First-principles data

Crystal; Case; Functional; Remark; ¹¹⁵In C_Q [MHz]
amorphous InGaZnO4 with a low mass density of 5.53 g cm⁻³; "In atom (bonded to 5 O; 3.02 Å from the defect) at an O vacancy holding one H (charge +1; as H on metal; the missing O was bonded to 3 In and 1 Ga; nearest metals Ga at 1.9 Å, In at 2.3 Å, In at 2.4 Å, In at 2.5 Å and In at 3.0 Å)"; LAK on r2SCAN geometries; "such values missed their lab check, which had only other elements; a learned potential made the glass"; -218